DFT results

According to DFT-r2SCAN, AlCd (space group P-3m1) (superlattice period 2 + 2) has an electronic density of states near the Fermi level (within about 0.4 eV) of 0.331 states/eV per atom.

At the LC-ωPBE+SOC level, LaAlSeS (space group Pm) shows a calculated E_g of 4.82 eV.

At the PET-OMat-S (machine-learned potential) level, CaAgBi (space group F-43m) shows a bulk modulus K of 45 GPa.

At the DFT-PBEsol level, RuPdO4 (space group Cmmm) shows an electronic density of states near the Fermi level (within about 0.4 eV) of 0.612 states/eV per atom.

At the vdW-DF level, MoNi2 (space group Fd-3m) shows a formation enthalpy of 0.02 eV per atom.

According to DFT-r2SCAN, LuBiO3 (space group R-3) (pressurized to 2 GPa) (remark: without LO-TO splitting) has a highest optical phonon frequency at Γ of 578 cm⁻¹.

At the DFT-HSE06 level, BaCdO2 (space group P3121) shows an average electron effective mass of 0.41 m_0.

According to RS-DDH, YInSc2Ga2N6 (space group Cm) (in the YInSc2Al2N6 lattice) has a calculated minimum vertical band gap of 2.419 eV.